With LDA, we obtain for Zr<sub>3</sub>LiO<sub>6</sub> [Cm, #8] a density of states within about 0.2 eV of the Fermi level of 0.423 states/eV per atom.

Calculations on UCo2In [Fm-3m] with r2SCAN+SOC (remark: doubtful) yield a density of states within about 0.2 eV of the Fermi level of 0.943 states/eV per atom, a largest spin moment on one atom of 2.034 μB and a largest orbital moment on one atom, in size of 0.955 μB.

Calculations on CdZn<sub>2</sub>Pd<sub>3</sub>Y<sub>3</sub> [Amm2, #38] with PBEsol yield a density of states within about 0.2 eV of the Fermi level of 0.692 states/eV per atom.

Calculations on Pb2Se3 [R-3c] (+1% biaxial strain in the (0001) plane, other dimensions held) with TM yield a density of states within about 0.2 eV of the Fermi level of 0.881 states/eV per atom.

With WC, we obtain for L12 Pd<sub>3</sub>Fe [Pm-3m, #221] (2.5 GPa) a density of states within about 0.2 eV of the Fermi level of 0.721 states/eV per atom, a spin polarisation near the Fermi level of -43.33 % and a largest spin moment on one atom of 3.368 μB. In experiments on Pd3Fe (Cu3Au type, Pm-3m) at ambient pressure, the ordered moment is 2.73 μB (for Fe, 300 K, neutron diffraction and magnetization).

Calculations on Ru<sub>8</sub>Si [I4/mmm, #139] (ε_[110] = +2.4%, uniaxial) with LDA yield a density of states within about 0.2 eV of the Fermi level of 0.958 states/eV per atom.

Calculations on Co<sub>7</sub>Mn [P-6m2, #187] with HSEsol yield a density of states within about 0.2 eV of the Fermi level of 0.294 states/eV per atom, a spin polarisation near the Fermi level of -35.31 % and a largest spin moment on one atom of 3.625 μB.

With PBEsol+SOC, we obtain for PdMoTiTa [P4mm, #99] (under +1.5% shear between [100] and [001]) a density of states within about 0.2 eV of the Fermi level of 0.805 states/eV per atom and a mean Fermi velocity of 3.255 10⁵ m/s.

Calculations on Pd<sub>3</sub>Pt<sub>2</sub>Si<sub>4</sub> [P3m1, #156] with HSE06 yield a density of states within about 0.2 eV of the Fermi level of 0.291 states/eV per atom.

Calculations on WV<sub>3</sub>C<sub>4</sub> [P4/mmm, #123] with r2SCAN+rVV10 yield a density of states within about 0.2 eV of the Fermi level of 0.523 states/eV per atom.

With LDA, we obtain for FeMnGe [Pmmn, #59] (8 GPa) a density of states within about 0.2 eV of the Fermi level of 0.721 states/eV per atom, a spin polarisation near the Fermi level of -27.65 % and a largest spin moment on one atom of 2.553 μB.

Calculations on Ca2CoZn2 [Immm] with r2SCAN (remark: doubtful: a missing or small moment may come from starting with too little spin, or none) yield a density of states within about 0.2 eV of the Fermi level of 0.654 states/eV per atom.